First-principles data

Al4Ag3Sr2Si [#115] by DFT-r2SCAN -> PDOS(EF) of strontium 4d orbitals per eV per atom of Sr 0.50, PDOS(EF) of silver 4d orbitals per eV per atom of Ag 0.067, PDOS(EF) of aluminum 3p orbitals per eV per atom of Al 0.50, PDOS(EF) of silicon 3p orbitals per eV per atom of Si 0.27
Pt2Y3Ge4 [#12] by DFT-r2SCAN -> PDOS(EF) of yttrium 4d orbitals per eV per atom of Y 0.51, PDOS(EF) of platinum 5d orbitals per eV per atom of Pt 0.23, PDOS(EF) of germanium 4s orbitals per eV per atom of Ge 0.017, PDOS(EF) of germanium 4p orbitals per eV per atom of Ge 0.27
Sr2Pd4CuGe3 [P-4m2] by DFT-r2SCAN -> PDOS(EF) of strontium 4d orbitals per eV per atom of Sr 0.41, PDOS(EF) of palladium 4d orbitals per eV per atom of Pd 0.29, PDOS(EF) of copper 3d orbitals per eV per atom of Cu 0.13, PDOS(EF) of germanium 4s orbitals per eV per atom of Ge 0.045, PDOS(EF) of germanium 4p orbitals per eV per atom of Ge 0.65
Zn2Au2La3Si4 [#71] by DFT-r2SCAN -> PDOS(EF) of lanthanum 5d orbitals per eV per atom of La 0.80, PDOS(EF) of lanthanum 4f orbitals per eV per atom of La 0.072, PDOS(EF) of gold 5d orbitals per eV per atom of Au 0.090, PDOS(EF) of zinc 3d orbitals per eV per atom of Zn 0.014, PDOS(EF) of silicon 3p orbitals per eV per atom of Si 0.21
AlScY2N [#123] by DFT-r2SCAN -> PDOS(EF) of yttrium 4d orbitals per eV per atom of Y 0.67, PDOS(EF) of scandium 3d orbitals per eV per atom of Sc 0.90, PDOS(EF) of aluminum 3p orbitals per eV per atom of Al 0.028, PDOS(EF) of nitrogen 2p orbitals per eV per atom of N 0.035
Sn2YBa3O9 [#164] by DFT-r2SCAN -> PDOS(EF) of barium 5d orbitals per eV per atom of Ba 0.034, PDOS(EF) of yttrium 4d orbitals per eV per atom of Y 0.010, PDOS(EF) of tin 5s orbitals per eV per atom of Sn 0.00, PDOS(EF) of tin 5p orbitals per eV per atom of Sn 0.006, PDOS(EF) of oxygen 2p orbitals per eV per atom of O 0.63
Zn2AgSr3Ba3 [#189] by DFT-r2SCAN -> PDOS(EF) of barium 5d orbitals per eV per atom of Ba 0.88, PDOS(EF) of strontium 4d orbitals per eV per atom of Sr 0.85, PDOS(EF) of silver 4d orbitals per eV per atom of Ag 0.020, PDOS(EF) of zinc 3d orbitals per eV per atom of Zn 0.004
Pd6MnMg3 [#11] by DFT-r2SCAN -> PDOS(EF) of manganese 3d orbitals per eV per atom of Mn 0.14, PDOS(EF) of palladium 4d orbitals per eV per atom of Pd 0.17
LaAu2Al4Si [P4/nmm] by DFT-r2SCAN -> PDOS(EF) of lanthanum 5d orbitals per eV per atom of La 0.28, PDOS(EF) of lanthanum 4f orbitals per eV per atom of La 0.12, PDOS(EF) of gold 5d orbitals per eV per atom of Au 0.032, PDOS(EF) of aluminum 3p orbitals per eV per atom of Al 0.16, PDOS(EF) of silicon 3p orbitals per eV per atom of Si 0.20
Al2Au4Mg3 [#12] by DFT-r2SCAN -> PDOS(EF) of gold 5d orbitals per eV per atom of Au 0.058, PDOS(EF) of aluminum 3p orbitals per eV per atom of Al 0.41
U2PaLi3S6 [#12] by DFT-r2SCAN -> PDOS(EF) of protactinium 6d orbitals per eV per atom of Pa 0.11, PDOS(EF) of protactinium 5f orbitals per eV per atom of Pa 1.18, PDOS(EF) of uranium 6d orbitals per eV per atom of U 0.33, PDOS(EF) of uranium 5f orbitals per eV per atom of U 0.37, PDOS(EF) of sulfur 3p orbitals per eV per atom of S 0.041
Nb4ZnLi3O12 [#1] by DFT-r2SCAN -> PDOS(EF) of zinc 3d orbitals per eV per atom of Zn 0.005, PDOS(EF) of niobium 4d orbitals per eV per atom of Nb 1.19, PDOS(EF) of oxygen 2p orbitals per eV per atom of O 0.047
Ga2ZnNi [#63] by DFT-r2SCAN -> PDOS(EF) of nickel 3d orbitals per eV per atom of Ni 0.29, PDOS(EF) of zinc 3d orbitals per eV per atom of Zn 0.009, PDOS(EF) of gallium 4s orbitals per eV per atom of Ga 0.045, PDOS(EF) of gallium 4p orbitals per eV per atom of Ga 0.21
HgSbP [#156] by r2SCAN+rVV10 -> PDOS(EF) of mercury 5d orbitals per eV per atom of Hg 0.009, PDOS(EF) of antimony 5s orbitals per eV per atom of Sb 0.047, PDOS(EF) of antimony 5p orbitals per eV per atom of Sb 0.26, PDOS(EF) of phosphorus 3p orbitals per eV per atom of P 0.25
La3Pd4Zn4 [Immm] by DFT-r2SCAN -> PDOS(EF) of lanthanum 5d orbitals per eV per atom of La 0.82, PDOS(EF) of lanthanum 4f orbitals per eV per atom of La 0.11, PDOS(EF) of palladium 4d orbitals per eV per atom of Pd 0.11, PDOS(EF) of zinc 3d orbitals per eV per atom of Zn 0.007
Ti2ZrTe [#63] by DFT-r2SCAN -> PDOS(EF) of zirconium 4d orbitals per eV per atom of Zr 1.00, PDOS(EF) of titanium 3d orbitals per eV per atom of Ti 0.56, PDOS(EF) of tellurium 5s orbitals per eV per atom of Te 0.011, PDOS(EF) of tellurium 5p orbitals per eV per atom of Te 0.073